DFT results

Ge2SSe2Te (space group P3m1)
functional: rVV10
lowest optical phonon at the zone centre (negative if imaginary): 17.11 cm⁻¹

hexagonal ZrPt$_6$Si$_4$ (space group #187)
functional: r2SCAN
remark: without LO-TO splitting
highest zone-center phonon frequency: 449 cm-1

tetragonal Ni$_2$AgAl$_3$ (space group #123)
functional: HSE06
calculated band gap: 0.0 eV

rhombohedral AuPbAs (space group #160)
functional: HLE16
calculated band gap: 0.4 eV

hexagonal NiIn (space group #194)
functional: LDA
density of states within about 0.4 eV of the Fermi level: 0.584 states/eV per atom

tetragonal ZrPd$_2$Au (space group #139)
functional: EAM (force field)
elastic constant C44: 48.11 GPa
Poisson's ratio (Hill average): 0.425
longitudinal speed of sound in a polycrystal: 4.010 km/s
transverse speed of sound in a polycrystal: 1.446 km/s
elastic Debye temperature: 187.4 K

tetragonal RhPt$_2$Al$_3$ (space group #123)
functional: LDA
density of states within about 0.4 eV of the Fermi level: 0.402 states/eV per atom

tetragonal AgLiIn$_2$Se$_4$ (space group #82)
functional: PBEsol
volume: 27 Å³/atom

orthorhombic ScZr$_4$In (space group #65)
functional: r2SCAN
formation energy: -0.2 eV/atom

orthorhombic Al$_5$N$_3$O$_3$ (space group #25)
functional: LDA
remark: doubtful
hole mass (harmonic mean over directions): 2.334 m_e

rhombohedral SnCd$_3$SSe$_3$ (space group #160), at p = 1.5 GPa
functional: PBEsol
density of states within about 0.2 eV of the Fermi level: 0.132 states/eV per atom

monoclinic Cs$_3$KLi$_2$P$_2$ (space group #6), [001]–[010] shear strain: +2.25%
functional: r2SCAN
remark: without LO-TO splitting
highest zone-center phonon frequency: 514 cm-1

monoclinic NaTlSeS$_2$ (space group #9)
functional: PBEsol
bulk modulus: 21 GPa

orthorhombic YRhIn$_2$ (space group #63)
functional: r2SCAN
remark: doubtful
density of states within about 0.2 eV of the Fermi level: 0.519 states/eV per atom

monoclinic Ti$_3$MoAl$_4$ (space group #12)
functional: r2SCAN
phonon-limited resistivity at 300 K: 24 μΩ cm

rhombohedral BaPdNiSi (space group #160), in the unit cell of BaPdNiGa
functional: PBEsol
phonon-limited resistivity at 300 K: 20 μΩ cm

orthorhombic manganese monoboride (MnB) (space group #63)
functional: HSE06
density of states within about 0.2 eV of the Fermi level: 0.258 states/eV per atom
spin polarisation near the Fermi level: -22.29 %
largest spin moment on one atom: 3.197 μB

orthorhombic Ta$_5$V (space group #65), +0.75% biaxial strain parallel to (010)
functional: r2SCAN
lattice constant a: 4.659 Å
lattice constant b: 13.68 Å
lattice constant c: 3.283 Å
density: 15.17 g/cm³
mean distance to the nearest neighbour: 2.771 Å
shortest distance from Ta to its first shell of neighbours: 2.724 Å

ZrSe (space group Pnma), on the lattice of TiSe
functional: PBEsol
calculated band gap: 0.0 eV

cubic MgScAgNi (space group #216)
functional: PBEsol
volume: 16 Å³/atom

monoclinic Tl$_2$HSeBr (space group #11)
functional: r2SCAN
formation energy: -0.6 eV/atom

α-SnS (space group Pnma)
functional: GLLB-SC
calculated smallest direct gap: 1.880 eV
measured: smallest direct gap 1.3 eV (orthorhombic)

HfTa3Cr8 (space group P-4m2)
functional: PBEsol
density of states within about 0.4 eV of the Fermi level: 0.902 states/eV per atom
shear modulus (Hill average): 88.42 GPa
Young's modulus (Hill average): 237.0 GPa
elastic constant C11: 367.7 GPa
elastic constant C12: 180.5 GPa
elastic constant C13: 193.7 GPa

tetragonal Ni$_4$PdPt$_3$ (space group #139)
functional: EAM (force field)
bulk modulus: 209 GPa

monoclinic HfZrSe$_2$Te$_2$ (space group #6)
functional: LDA
volume: 25 Å³/atom

orthorhombic Cd$_3$Se$_2$Te (space group #44)
functional: MN15-L
calculated smallest direct gap: 0.931 eV

TiZrTaSe6 (space group P3m1), +0.75% biaxial strain in the (0001) plane
functional: r²SCAN+rVV10
lowest optical phonon at the zone centre (negative if imaginary): 21.41 cm⁻¹

trigonal In$_4$P$_3$As (space group #156)
functional: GFN1-xTB (tight binding)
volume: 27 Å³/atom

anticotunnite dimagnesium germanide
functional: PBEsol
transverse speed of sound in a polycrystal: 2.720 km/s
elastic Debye temperature: 334.1 K
measured: Mg2Ge (Fm-3m): Debye temperature 488 K

Pb2Ge3C (space group Cm), at 6 GPa
functional: PBEsol
calculated band gap: 0.0 eV

monoclinic InGa$_3$SbAs$_3$ (space group #6)
functional: r2SCAN
lowest optical phonon at the zone centre (negative if imaginary): 28.49 cm⁻¹

tetragonal KCaAs (space group #129)
functional: r2SCAN
remark: doubtful
hole mass (harmonic mean over directions): 2.329 m_e